When Ir at infinite dilution in Ba2Nb5O9 (P4/mmm) is calculated with r2SCAN (remark: it replaces Nb; with a chemical potential of -0.64 eV for the replaced atom), the ΔH_sol (elemental solute reference) is 2.96 eV. We ran r2SCAN on a dilute Mn solute in TaW3 (Fm-3m) (remark: it replaces W; with a chemical potential of -0.03 eV for the replaced atom) and found that its ΔH_sol (elemental solute reference) is 0.75 eV. We ran r2SCAN on V at infinite dilution in γ′-Cu3Al (remark: it replaces Al; with a chemical potential of -0.69 eV for the replaced atom) and found that its ΔH_sol (elemental solute reference) is 0.66 eV. We ran r2SCAN on a dilute B_Si center in ThCr2Si2-type SrCo2Si2 (remark: with a chemical potential of -1.01 eV for the replaced atom) and found that its ΔH_sol (elemental solute reference) is -0.22 eV. When a dilute B solute on N's site in ZrTi7N8 (Fm-3m) is calculated with r2SCAN (remark: with a chemical potential of -2.92 eV for the replaced atom), the ΔH_sol (elemental solute reference) is -0.58 eV. When Si at infinite dilution in η-carbide-type Ti4Ni2O is calculated with r2SCAN (remark: it replaces Ni; with a chemical potential of -0.94 eV for the replaced atom), the ΔH_sol (elemental solute reference) is -1.71 eV. When Al at infinite dilution in Sc3S4 (C2/m) is calculated with r2SCAN (remark: it replaces Sc; with a chemical potential of -2.62 eV for the replaced atom), the ΔH_sol (elemental solute reference) is 0.41 eV. When a dilute Si solute in D024 ZrPd3 (P63/mmc) is calculated with r2SCAN (remark: it replaces Zr; with a chemical potential of -2.91 eV for the replaced atom), the ΔH_sol (elemental solute reference) is -0.83 eV. When Sn at infinite dilution in fcc Rh is calculated with r2SCAN (remark: it replaces Rh), the ΔH_sol (elemental solute reference) is -0.73 eV, the enthalpy of solution at saturation is 0.42 eV, the solute-induced volume change is 5.4 Å³ per solute atom and the maximum binding energy between the solute and a neighbouring vacancy is 0.20 eV. When Cu at infinite dilution in ZrCoGa (P-62m) is calculated with r2SCAN (remark: it replaces Co; with a chemical potential of -0.14 eV for the replaced atom), the ΔH_sol (elemental solute reference) is -0.22 eV. When Si at infinite dilution in orthorhombic WTe2 is calculated with r2SCAN+rVV10 (remark: it replaces Te; with a chemical potential of -0.17 eV for the replaced atom), the ΔH_sol (elemental solute reference) is 0.78 eV. We ran r2SCAN on Si at infinite dilution in Zr4Fe2N (Fd-3m) (remark: it replaces Fe; with a chemical potential of -0.3 eV for the replaced atom) and found that its ΔH_sol (elemental solute reference) is -1.83 eV. We ran r2SCAN on S at infinite dilution in SrPtIn (Pnma) (remark: it replaces Pt; with a chemical potential of -1.48 eV for the replaced atom) and found that its ΔH_sol (elemental solute reference) is -2.31 eV. When Fe at infinite dilution in Co2Al5 (P6_3/mmc) is calculated with r2SCAN (remark: it replaces Co; with a chemical potential of -1.24 eV for the replaced atom), the ΔH_sol (elemental solute reference) is -0.49 eV. When Bi at infinite dilution in SmRhSn (P-62m) is calculated with r2SCAN (remark: it replaces Sn; with a chemical potential of -1.19 eV for the replaced atom), the ΔH_sol (elemental solute reference) is -0.99 eV. We ran r2SCAN on Pd at infinite dilution in Mn2CoAl (F-43m) (remark: it replaces Mn; with a chemical potential of -0.08 eV for the replaced atom) and found that its ΔH_sol (elemental solute reference) is -0.75 eV. When Cu at infinite dilution in hcp Re is calculated with r2SCAN (remark: it replaces Re), the ΔH_sol (elemental solute reference) is 0.69 eV, the enthalpy of solution at saturation is 0.69 eV, the solute-induced volume change is -2.5 Å³ per solute atom and the maximum binding energy between the solute and a neighbouring vacancy is 0.07 eV. When a dilute Mn solute in ZrRhSn (P-62c) is calculated with r2SCAN (remark: it replaces Sn; with a chemical potential of -0.77 eV for the replaced atom), the ΔH_sol (elemental solute reference) is 0.26 eV. We ran r2SCAN on a dilute Ca_Ta center in rock-salt TaC (remark: with a chemical potential of -1.38 eV for the replaced atom) and found that its ΔH_sol (elemental solute reference) is 0.17 eV. We ran r2SCAN on a dilute O_B center in Nb2B3 (Cmcm) (remark: with a chemical potential of -0.56 eV for the replaced atom) and found that its ΔH_sol (elemental solute reference) is -1.14 eV. We ran r2SCAN on Cu at infinite dilution in Co2Ge (Pnma) (remark: it replaces Co; with a chemical potential of 0.0 eV for the replaced atom) and found that its ΔH_sol (elemental solute reference) is 0.18 eV. When La at infinite dilution in C14 NbMn2 is calculated with r2SCAN (remark: it replaces Nb; with a chemical potential of -0.17 eV for the replaced atom), the ΔH_sol (elemental solute reference) is 1.81 eV. We ran r2SCAN on Ba at infinite dilution in WC-type MoP (remark: it replaces Mo; with a chemical potential of -1.16 eV for the replaced atom) and found that its ΔH_sol (elemental solute reference) is 5.01 eV. When a dilute Sc_Ti center in Ti6C2O (P4_2/mnm) is calculated with r2SCAN (remark: with a chemical potential of -0.11 eV for the replaced atom), the ΔH_sol (elemental solute reference) is 0.39 eV.